DFT results

PBEsol0 run on TlLiZnS2 [I-4m2] finished: computed bandgap = 3.18 eV
HSE06+D3 run on C₁₆H₈Br₂P₂O₂ [P2₁/c, #14] (remark: doubtful: the cells may differ in a second way, such as a distortion that only some of them made, so their differences needn't come from the stated change) finished: average distance from the P site to the atoms in its nearest-neighbour shell = 1.751 Å
vdW-DF3-opt2 run on Ca₂Ir₄Si₃Zn [P4̄m2, #115] finished: electronic DOS in a window of about ±0.2 eV centered on the Fermi energy = 0.318 states/eV per atom
MACE-MPA-0 (machine-learned potential) run on Pb₃S₄Zn [P4̄3m, #215] (remark: without LO-TO splitting) finished: top zone-centre optical mode = 231 cm⁻¹
DFT (PBEsol) run on LiScBi2O6 [R3] finished: bulk modulus B0 = 55 GPa
rev-vdW-DF2 run on N₂O₂Pt [R3̄m, #166], -1.2% axial strain in the [11̄00] direction finished: volume per atom = 13.7 Å³/atom
optB88-vdW run on FeZn12 [Im-3] finished: net magnetic moment μ = 0.14 μB/atom
r2SCAN meta-GGA run on Ge₇S₂SeTe₄ [R3m, #160] (remark: doubtful: the gap is so narrow that the bands may be inverted) finished: CBM effective mass = 0.26 m_0
DD-PBE0 run on Ca₃HfO₇Ti [I4mm, #107], at a pressure of 12 GPa finished: computed bandgap = 3.73 eV
DFT-LDA run on Al₂CaS₄ [I422, #97], -1.6% axial strain in the [100] direction (remark: doubtful) finished: harmonic average of the effective mass of holes over crystal directions = 1.066 m_0
rSCAN run on NiPt₃ [P4/mmm, #123] (remark: not the ground state) finished: computed bandgap = 0.00 eV
SevenNet-l3i5 (machine-learned potential) run on Fe₃Ni₅Pt₂ [P4/mmm, #123] finished: elastic stiffness coefficient c44 = 101.8 GPa, polycrystalline Poisson's ratio ν (Hill average) = 0.337, isotropic aggregate VP = 5.012 km s⁻¹, transverse acoustic velocity vT in polycrystalline form = 2.487 km s⁻¹, ΘD (elastic) = 361.7 K